dissociation of adsorbed CH2CCHC into adsorbed CHCCHC and H on Rh(100) | optB88-vdW//rev-vdW-DF2 (remark: not checked against measurements) | reaction energy at infinite separation of the adsorbed species -0.37 eV
amorphous Al2O3 on (-201) β-Ga2O3, O vacancy (charge 0; 1.9 Å into the amorphous Al2O3 from the interface; nearest its centre are Al at 1.7 Å, Al at 1.7 Å and Al at 2.0 Å) in a stack | PBEsol on HSE06 geometries (remark: atoms' shifts narrowly missed their lab check; one small model of the interface; the glass has partly ordered) | initial-state Al 2p binding energy shift due to the defect, for a single atom 3.4 Å from the defect centre -0.01 eV | initial-state Al 2p binding energy shift due to the defect, for a single atom 3.5 Å from the defect centre 0.02 eV | initial-state Al 2p binding energy shift due to the defect, for a single atom 3.6 Å from the defect centre -0.08 eV | initial-state O 1s binding energy shift due to the defect, for a single atom 3.7 Å from the defect centre 0.04 eV
SiO2 on Si(001) with 1.5% biaxial tension, Si atom (bonded to 3 Si at 2.41 to 2.52 Å; 1.8 Å from the defect's centre; 8.4 Å into the Si from the interface) at a Si vacancy (charge -1; spin moment 1 μB; 7.6 Å into the Si from the interface) in a stack | PBEsol ΔSCF on HSE06 geometries (remark: atoms' shifts narrowly missed their lab check; one small model of the interface; the mean of any spin-split line; the frozen core made Si's shifts 12% too large in test molecules) | binding-energy shift of the Si 2p photoemission line from its mean position in the defect-free Si interior 0.07 eV
half-SH, half-H terminated Ge(100)-(2×1) surface (one of each per dimer, every SH on the same side of the row), etch step (*Ge)2(*GeH)Ge(SH) + HCl(g) → (*Ge)2GeCl(SH) + *GeH2 (HCl breaking the Ge-Ge dimer bond), initial-state site: d(Ge–S) = 2.26 Å, d(Ge–Ge) = 2.45, 2.46, 2.50 Å, cell area 1.28 nm² | rev-vdW-DF2//r²SCAN+rVV10 (remark: r2SCAN+rVV10 missed its lab check on barriers; a lower path may exist) | activation barrier relative to the adsorbed state 1.27 eV | TS energy relative to separated reactants 0.96 eV | energy barrier for the back reaction 1.25 eV
CH2CHCH2-precovered Ir(111) (2.9 CH2CHCH2 per nm²) with adsorbed HCOO, A = 1.03 nm² | optB88-vdW//rev-vdW-DF2 (remark: the same calculation in rev-vdW-DF2 missed its lab check on clean surfaces) | energy of formation from H2O(g), CH4(g) and H2(g) 1.00 eV | adsorption energy difference from the bare surface (positive if weaker) 0.01 eV
gaseous BCl2(acac), name: (acetylacetonato)dichloroborane | G0W0@ωB97X-D3(BJ)//ωB97X-D3(BJ) (remark: not checked against measurements) | BE of occupied level 16 (levels counted from the highest, degeneracies grouped) 20.6 eV | BE of occupied level 17 (levels counted from the highest, degeneracies grouped) 20.8 eV | BE of occupied level 18 (levels counted from the highest, degeneracies grouped) 23.9 eV | BE of occupied level 19 (levels counted from the highest, degeneracies grouped) 24.0 eV | BE of occupied level 20 (levels counted from the highest, degeneracies grouped) 24.7 eV | BE of occupied level 21 (levels counted from the highest, degeneracies grouped) 25.2 eV
polar Pca2₁ Hf0.25Zr0.75O2 containing Ba on 6.25% of cation sites together with compensating O-site vacancies on 3.12% of O sites, zero stress, single Zr23Hf7Ba2O62 SQS, homogeneous polarization switching via Pbcm, O ions crossing the cation planes | PBEsol (remark: the same calculation in r2SCAN+rVV10 missed its lab check; real films switch at far lower fields) | forward intrinsic coercive field (maximum-slope estimate from the switching path) 15.8 MV/cm | intrinsic coercive field from the maximum slope of the switching path, backward 15.8 MV/cm
Ta(110) surface, no adsorbates or surface termination groups, reaction SiCl4 → SiCl3* + Cl* (dissociative adsorption), surface supercell of 1.23 nm² | r²SCAN+rVV10 (remark: this method missed its lab check on barriers; other bonds change too) | activation energy for the back reaction 6.96 eV
rutile GeO2 (space group P42/mnm), defect pair of a Si dopant on a Ge site and a missing Ge atom, q = -2, S = 1, approximate C1 symmetry | HSE06 | N↑ − N↓ summed over all Ge atoms -0.03 electrons | N↑ − N↓ summed over all O atoms 2.04 electrons | N↑ − N↓ summed over all Si atoms -0.01 electrons
ordered Hf0.5Zr0.5O2 (space group Pc), defect pair of a La dopant on a Hf site and a W dopant on a Hf site, polar orthorhombic phase, Hf and Zr in alternate (001) planes, charge -1, spin 1, about C1 symmetry, nucleus: Hf with 7 O at 2.04 to 2.24 Å, 3.48 Å from the atom with the most spin | HSE06 (remark: hardly checked against measurements for such a metal; the isotropic part lacks core polarization) | smallest-magnitude principal value of the ¹⁷⁷Hf hyperfine tensor 6.89 MHz | intermediate-magnitude principal value of the ¹⁷⁷Hf hyperfine tensor 7.19 MHz | ¹⁷⁷Hf principal hyperfine coupling constant (largest in magnitude) 8.12 MHz
RhSi (space group Pnma), freestanding 1.91-nm-thick (001)-oriented thin film, 24 atomic layers, Si termination top and bottom, bulk-truncated d12(Si–Rh) = 0.93 Å | r2SCAN (remark: not checked against measurements) | energy per atom relative to the bulk crystal at 0 K 0.200 eV/atom | excess energy per unit nominal surface area at 0 K 2.24 J/m^2
Ga at the coincidence interface of Cu(111) with N-terminated WC-type TaN(0001), one solute atom per 0.66 nm², matched at 4:3 surface cells, rotated by 30°, TaN strained by -0.6% and -0.6% | r2SCAN (remark: this method missed its lab check; an idealized interface, with no sites tried inside the TaN; the fracture surfaces are metastable) | change in Griffith work of interfacial separation per solute atom (Rice-Wang, negative if embrittling), solute on the TaN fracture surface -0.42 eV | change in Griffith work of interfacial separation due to the solute, per unit area, solute on the TaN free surface after cleavage -0.10 J/m^2
α-cristobalite SiO2(101) with 4.9 single silanols per nm², Ta atom (bonded to 5 O, and to O of the surface) of intact adsorbed Ta(OMe)5, coverage 0.61 per nm² | r²SCAN ΔSCF on r²SCAN+rVV10 geometries (remark: not checked against measurements; less sure for a transition metal in a compound) | core-level Ta 4f7/2 binding-energy shift (relative to Ta bonded to 5 O in gaseous Ta(OMe)5) -0.02 eV | initial-state part of the Ta 4f7/2 shift (relative to Ta bonded to 5 O in gaseous Ta(OMe)5) 0.62 eV | final-state (screening) part of the Ta 4f7/2 shift (relative to Ta bonded to 5 O in gaseous Ta(OMe)5) -0.64 eV
MoS2, recoiling Mo atom, 2H polytype, bonded to 6 S, 150-atom cell at 0 K, at r2SCAN+rVV10's lattice, kicked along [-1 0.52 0.48 0.11], 36° from pointing at a bonded neighbour, on a line that passes 0.9 Å from the Mo atom 3.0 Å ahead, one trajectory after a recoil of 32.6 eV | r²SCAN molecular dynamics | potential energy increase ΔU with respect to the ideal lattice after 69.84 fs 23.54 eV | potential energy increase ΔU with respect to the ideal lattice after 102.45 fs 21.41 eV | potential energy increase ΔU with respect to the ideal lattice after 152.5 fs 23.55 eV | potential energy increase ΔU with respect to the ideal lattice after 226.63 fs 21.64 eV | potential energy increase ΔU with respect to the ideal lattice after 340.13 fs 21.15 eV | potential energy increase ΔU with respect to the ideal lattice after 510.38 fs 18.15 eV
rhombohedral perovskite LaAlO3, defect pair of a Mg dopant on an Al site and a N dopant on an O site, charge +4, C1 symmetry, further mode above the host's phonon bands: the highest of 2, largest on an O with 2 Al and 2 La as neighbours | r2SCAN | harm. freq. 847 cm-1
non-crystalline InGaZnO4 formed by cooling at 270 kelvin per picosecond, O atom (neighbours Ga at 1.82 Å (which has 4 O), Ga at 1.86 Å (4 O), Zn at 1.98 Å (5 O); 3.28 Å from the defect) at an O vacancy (charge 0; the missing O was bonded to 2 In and 2 Zn; nearest metals In at 1.4 Å, Zn at 2.0 Å, Zn at 2.0 Å, Zn at 3.3 Å and Ga at 3.3 Å), 1 eV broadening, energies calibrated against the measured ZnO peak | r²SCAN with half a core hole (remark: not checked against measurements; a learned potential made the glass; the structure isn't a minimum in HSE06; includes a lasting rearrangement of the glass) | O K-edge XAS peak cross-section (1st of 3 peaks) 1.16 Mb | O K-edge absorption cross section at the 2nd of 3 peaks 0.46 Mb | O K-edge absorption cross section at the 3rd of 3 peaks 0.45 Mb
*CH3C(O)CHC(CH2)O → *CH3CCHC(CH2)O + *O on NiAl(100) (Al-terminated) | harmonic transition-state theory on r²SCAN+rVV10//rev-vdW-DF2 (remark: the same calculation in rev-vdW-DF2 missed its lab check on barriers) | log₁₀ of the forward rate constant kf (s⁻¹) at 200 °C 8.1 | log₁₀ of the forward rate constant kf (s⁻¹) at 300 °C 9.0 | log₁₀ of the forward rate constant kf (s⁻¹) at 400 °C 9.7 | log10 of the reverse rate constant in s⁻¹ at 300 °C, per site at unit coverages 5.8
α-Al2O3 (space group R-3c), La on Al's site, net spin 1 μB at charge +1 and 0 μB at charge 0 | HISS (remark: the carrier changes its orbital on the way; from an extrapolated curve; such barriers missed their lab check, and real ones can be far lower) | classical hole capture barrier at charge 0 from the configuration coordinate diagram 0.01 eV
SiH2CH3 on IrSi(011) (axes b < a < c), Si termination, precovered with 7.6 Si per nm², A = 1.57 nm² | rev-vdW-DF2 | Bader charge on the adsorbate (net) 0.19 e | adsorbate-induced work function change -0.15 eV | ω_max of the adsorbate (harmonic) 3018 cm-1
NbAl3 (space group I4/mmm), Re dopant on a Nb site, element-rich limits at μi = μi(pure element) or where a vacancy formation energy reaches zero, other compounds neglected | r2SCAN (remark: not checked against measurements) | solution energy of Re under Nb-rich conditions, relative to bulk Re 1.21 eV | solution energy of Re under Al-rich conditions, relative to bulk Re -0.71 eV
a-InZnO (In:Zn = 1:2), Zn atom (with a share of the trapped electrons; neighbours O at 1.96, 1.99 and 2.00 Å; nearest metal Zn at 2.72 Å; 3.24 Å from the defect) at an O vacancy holding one H (charge -1; as H on metal; the missing O was bonded to 2 In and 2 Zn; nearest metals Zn at 1.9 Å, In at 2.1 Å, In at 2.3 Å, Zn at 2.7 Å and Zn at 3.2 Å) | HSE06 ΔSCF on r²SCAN geometries (remark: not checked against measurements; a learned potential made the glass; it may ionize in a larger cell; metals trap two of the electrons, and in HSE06 such forms are almost never as stable as charge +1; without the cell's charged background, about 0.2 eV higher per unit of positive charge) | Zn 2p core-level binding energy shift relative to the Zn average in the defect-free film -0.53 eV
ScF3 (100) facet at its site of sixfold coordination, reaction Sc* + F* + HI(g) → ScI* + HF(g) at a top Sc atom (originally bonded to 6 F), cell area 1.62 nm² | r²SCAN+rVV10 (remark: not checked against measurements) | ΔE of ligand uptake -0.01 eV
GeS2 (amorphous), one HF molecule, at the bottleneck in one periodic cell, closest contact 2.70 Å between H of the gas and S of the glass, opening centred 3.3 Å from the nearest atom of the undisturbed structure | PBE0-D3(BJ) on r²SCAN+rVV10 geometries (remark: not checked against measurements; a learned potential made the glass) | activation energy of permeability (peak of the lowest-barrier path across the glass, gas-phase reference) -0.21 eV | diffusion barrier (highest point on the lowest-barrier path through the glass, relative to the lowest-energy site) 0.39 eV
C (space group Fd-3m), S on C's site next to S on C's site, charge -2, atom: S with 5 C at 1.79 to 1.94 Å and 1 S at 2.34 Å, part of the defect | HSE06 ΔSCF on r²SCAN geometries (remark: such values missed their lab check, which had only other elements; one k-point can split like atoms by about 0.3 eV) | S 2p binding energy minus that of sulfur substituting for carbon in charge state +2 -6.93 eV